porous organosilicate glass (SiCOH) with two methyl groups to three Si (modelled as Si27C18O45H54), one Ar atom, at one cell's lowest site, centred 2.95 Å from the nearest atom of the undisturbed glass, closest contact Ar to H 2.99 Å, at rest | r2SCAN+rVV10 (remark: the glass is a bond-switching model) | Bader charge of Ar: 0.00 e | largest displacement of an atom of the glass: 0.05 Å | strain energy of the glass: 0.00 eV
isolated neutral Se–Zr diatomic system, lowest-energy state found, zero impact parameter, as a function of c.m. collision energy | scalar-relativistic LDA (remark: not checked against measurements) | distance of closest approach (at 1000 eV): 0.621 Å | distance of closest approach (at 3000 eV): 0.4437 Å
m-phase ZrO<sub>2</sub> (P21/c), Sc dopant at 6.25% of cation sites, O vacancies at 1.56% (charge-compensating) and 1.56% (uncompensated) of O sites, stress-free, Zr<sub>30</sub>Sc<sub>2</sub>O<sub>62</sub> SQS supercell, one configuration | r2SCAN+rVV10 | mean Bader charge of Sc: 2.11 e | mean Bader charge of Zr: 2.64 e | mean Bader charge of O: -1.34 e
tetragonal (P42/nmc) HfO<sub>2</sub> co-doped with 6.25 at.% Sc and 3.12 at.% W (cation basis), stress-free, Hf<sub>29</sub>Sc<sub>2</sub>WO<sub>64</sub> SQS supercell, one configuration | r2SCAN+rVV10 | effective coordination number of O: 3.2 | mean bond length of O: 2.120 Å
amorphous indium gallium zinc oxide with an atomic ratio of In:Ga:Zn = 3:2:1, O atom (neighbours In at 2.03 Å (which has 5 O), In at 2.07 Å (6 O), In at 2.09 Å (5 O)), melt-quench model no. 1, without defects | r2SCAN ΔSCF (remark: not checked against measurements; a learned potential made the glass) | core-level O 1s binding-energy shift (relative to its element's mean in the defect-free film): -0.43 eV
tBuCOOH adsorbed on amorphous HfO2 with 6.7 OH per nm², molecular adsorption, coverage 0.84 nm⁻² | r2SCAN+rVV10 (remark: not checked against measurements; one small patch, and a learned potential made the glass; at best metastable, as a reacted form is lower in r2SCAN+rVV10) | adsorption energy (negative if bound): -1.58 eV
aqueous complexation reaction Mn(HO<sub>2</sub>)<sub>2</sub>(H<sub>2</sub>O)<sub>4</sub>⁺ + HO<sub>2</sub>⁻ = Mn(HO<sub>2</sub>)<sub>2</sub>(H<sub>2</sub>O<sub>2</sub>)(OH)(H<sub>2</sub>O)<sub>2</sub>⁰ + H<sub>2</sub>O, ligand, in any protonation state: peroxide | PBE0-D3(BJ)/SMD//B3LYP-D4 with no outer waters (remark: the same calculation in ωB97M-V/SMD missed its lab check; the method's mean absolute error on like measurements is 8.8 log units) | log10 of the binding constant at 25 °C: 13.8
copper [Fm-3m], freestanding 0.76-nm-thick (110)-oriented thin film, 6 layers of atoms, upper face decorated with ordered oxygen adatoms (5.5 nm⁻²), J ∥ [1-10], T = 300 K | RPBE on rescaled r2SCAN geometries (remark: not checked against measurements) | ballistic conductance per width (Fermi level shifted by -0.2 eV): 4.94 G₀/nm | ballistic conductance per width (Fermi level shifted by -0.1 eV): 6.58 G₀/nm | ballistic conductance per width (Fermi level shifted by +0.1 eV): 6.25 G₀/nm | ballistic conductance per width (Fermi level shifted by +0.2 eV): 6.44 G₀/nm
parallel-stacked bilayer MoSe<sub>2</sub> at the midpoint of the sliding path from AbA BcB to AbA CaC, P = 2 GPa along the layer normal, ABC notation starting at the bottom, uppercase for anion sites | HSE06-D3(BJ) on r2SCAN+rVV10 geometries (remark: not checked against measurements; sensitive to the layer spacing, which this method didn't relax) | energy (enthalpy) relative to AbA BcB stacking: 43.00 meV per unit cell
α-cristobalite SiO<sub>2</sub>(101) (4.9 single silanols/nm²), ordered monolayer of the silanetriol C7H10O3Si (O-H* + R-Si(OH)3 → O-Si(OH)2R* + H2O, R = benzyl), 1-molecule cell, 2.45 molecules/nm² | rev-vdW-DF2 (remark: the silanes aren't cross-linked) | mean number of bonds to the surface: 1 per molecule | bond length from the molecule's Si to the surface's O: 1.63 Å
CH<sub>3</sub>C(CH<sub>2</sub>)CH<sub>3</sub> on N/Ti-terminated TiN(100) | detailed balance with unit sticking on rev-vdW-DF2 (remark: this method missed its lab check on binding energies) | log10 of the desorption rate constant in s⁻¹ (200 °C): 10.1 | log10 of the desorption rate constant in s⁻¹ (300 °C): 11.1 | log10 of the desorption rate constant in s⁻¹ (400 °C): 11.8
4H-silicon carbide, N<sub>i</sub> defect, 4H polytype, charge 0, spin 1/2, about Cs symmetry, nucleus: C with 4 Si at 1.85 to 1.90 Å, 2.78 Å from the atom with the most spin, mean of 4 alike | r2SCAN on HSE06 geometries (remark: in a test radical the isotropic part was over 25% off the all-electron value) | isotropic ¹³C hyperfine coupling a: 18.2 MHz | axial ¹³C hyperfine coupling b (A∥ = a + 2b): 2.82 MHz
amorphous CaMgSi2O6, reaction Mg-O + H2O → Mg-OH + H-O of one molecule with one Mg-O bond, at one 1.97 Å bond picked as typical, with the attacked Mg bonded to 6 O, and the leaving O to 1 Si, 1 Mg and 1 Ca at angles of 101° and 129° to the bond | rev-vdW-DF2 on r2SCAN+rVV10 geometries (remark: the same calculation in r2SCAN+rVV10 missed its lab check on reaction energies; a learned potential made the glass; other bonds change too; the search is unsure in glasses with a metal; the attacked bond doesn't fully break) | reaction energy (from the free gas and the empty glass, negative if favourable): 0.31 eV
a 6-atom Mn cluster on bare AlN(10-10), unreacted with the surface | HSE06+D3(BJ)//r2SCAN+rVV10 (remark: the same calculation in r2SCAN+rVV10 missed its lab check; a larger cell may hold a lower, longer shape; the program warned about an electronic state) | energy of the heaped or upright form less the flat-lying form: -0.08 eV
bare Mo(110) surface, ordered monolayer of the amine C4H11N (R-NH2 → RNH2*, R = butyl), 1-molecule cell, 3.58 molecules/nm² | r2SCAN+rVV10 on rev-vdW-DF2 geometries (remark: this kind of calculation missed its lab check; such changes were mostly too negative) | change in work function on coating: -2.48 eV
cobalt disilicide [Fm-3m], Ge<sub>Si</sub> defect, rich limits from the elemental reference phases or the onset of spontaneous vacancy formation, neglecting secondary compound phases | DFT (r2SCAN) (remark: not checked against measurements) | solution energy (Co-rich, Ge from bulk Ge): 0.16 eV | solution energy (Si-rich, Ge from bulk Ge): 0.77 eV
isolated neutral B–Xe diatomic system, most stable electronic state found within the spin-unrestricted approach | scalar-relativistic MP2 (remark: unlike r2SCAN's) | net number of unpaired spins (1.2 Å apart): 1 | net number of unpaired spins (1.3 Å apart): 1 | net number of unpaired spins (1.4 Å apart): 1 | net number of unpaired spins (1.5 Å apart): 1 | net number of unpaired spins (1.6 Å apart): 1
amorphous ternary oxide containing indium and gallium in a mole ratio of 1 to 2, O atom (bonded to 2 In and 1 Ga; 2.82 Å from the defect) at interstitial H (charge +1; as a hydroxyl; nearest metals Ga at 2.5 Å, In at 2.6 Å, In at 2.6 Å, In at 2.9 Å and In at 2.9 Å) | DFT (r2SCAN) (remark: such values missed their lab check; a learned potential made the glass; includes a lasting rearrangement of the glass) | quadrupole coupling C_Q of ¹⁷O: 4.24 MHz | field-gradient asymmetry η: 0.55
a-Ga<sub>2</sub>O<sub>3</sub>, O atom (bonded to 4 Ga; to 3 Ga without the defect; 3.53 Å from the defect) at an O vacancy (charge +2; the missing O was bonded to 3 Ga; nearest metals Ga at 2.6 Å, Ga at 2.8 Å, Ga at 2.8 Å, Ga at 3.0 Å and Ga at 3.2 Å) | DFT (r2SCAN) (remark: not checked against measurements; a learned potential made the glass; without the cell's charged background, about 0.2 eV higher per unit of positive charge; with the core hole its sign may differ) | initial-state O 1s binding-energy shift (relative to its element's mean in the defect-free film): -0.13 eV | initial-state O 1s binding-energy shift (relative to the same atom without the defect): 0.12 eV
isolated neutral He–Zr diatomic system, most stable electronic state found within the spin-unrestricted approach | scalar-relativistic r2SCAN | expectation value of S² (0.7 Å apart): 2.02 | expectation value of S² (0.8 Å apart): 2.02 | expectation value of S² (0.9 Å apart): 2.02 | expectation value of S² (1 Å apart): 2.01 | expectation value of S² (1.1 Å apart): 6.00 | expectation value of S² (1.2 Å apart): 6.00
gas-phase reaction Al(CH3CH(CH3)O)(CH3)2 + SiH3NHSiH3 → Al(CH3CH(CH3)O)(N(SiH3)2)(CH3) + CH4, second reactant: a molecular model of an imide bridge; surface modeled: silicon nitride | PW6B95-D3(BJ)//ωB97X-D3(BJ) (remark: not checked against measurements) | activation enthalpy at 298 K (from separated reactants, singlet path): 13.6 kJ/mol
Co on Te's site in free-standing monolayer 2H-MoTe2 | r2SCAN+rVV10 + SOC (remark: such values missed their lab check) | transition level above valence band (+1/0): -0.01 eV | transition level below conduction band (+1/0): 1.05 eV | transition level relative to the vacuum level (+1/0): -4.96 eV | transition level above valence band (0/-1): 0.83 eV | transition level below conduction band (0/-1): 0.21 eV | transition level relative to the vacuum level (0/-1): -4.12 eV
amorphous Ga-Zn oxide (Ga:Zn = 1:1), O atom (bonded to 1 Ga and 2 Zn; 3.55 Å from the defect) at interstitial H (charge -1; as a hydroxyl; nearest metals Ga at 2.3 Å, Zn at 2.5 Å, Zn at 2.8 Å, Zn at 2.9 Å and Zn at 3.0 Å) | LAK on r2SCAN geometries (remark: such values missed their lab check; a learned potential made the glass; metals trap two of the electrons, and in HSE06 such forms are almost never as stable as charge +1; includes a lasting rearrangement of the glass) | quadrupole coupling C_Q of ¹⁷O: 3.87 MHz
ZB gallium arsenide, As<sub>Ga</sub> defect, charge +1, spin 1/2, about Td symmetry, nucleus: Ga with 4 As at 2.45 to 2.46 Å, 6.13 Å from the atom with the most spin, mean of 12 alike | DD-PBE0 on HSE06 geometries | net spin on the atom (in its Voronoi cell): 0.005 electrons